Formula; Symmetry; System; Theory; Result; measured
Sc2Ir5CoB2; #127; -; GGA-PBE; magnetic moment 0.29 μB per atom; saturation moment per atom 0.12 μB (approximate)
Nb5CN4; #166; under 20 GPa; PET-MAD-S 1.6 (machine-learned potential); volume 10.3 Å³ per atom; -
LaIr3Si2; #191; under 5 GPa; GGA-PBEsol; density of states within about 0.2 eV of the Fermi level 0.247 states/eV per atom; -
MnFeAs; #129; under uniaxial strain of +3% in the [110] direction, other dimensions fixed; LAK; magnetic moment 0.00 μB per atom; -